DFT results

[PBEsol on HSE06 geometries] wurtzite aluminum nitride, point defect N(i), charge +1, spin 1, about Cs symmetry, nucleus: Al with 4 N at 1.85 to 1.92 Å, 1.92 Å from the atom with the most spin (remark: the isotropic part lacks core polarization): isotropic ²⁷Al hyperfine coupling a = 22.2 MHz, axial ²⁷Al hyperfine coupling b (A∥ = a + 2b) = 4.38 MHz
[PBEsol on HSE06 geometries] alpha-Al2O3 (space group R-3c), Sb on Al's site, charge -1, spin 1/2, about C3 symmetry, nucleus: Al with 6 O at 1.90 to 1.94 Å, 3.13 Å from the atom with the most spin (remark: the isotropic part lacks core polarization): isotropic ²⁷Al hyperfine coupling a = -4.09 MHz, axial ²⁷Al hyperfine coupling b (A∥ = a + 2b) = 0.55 MHz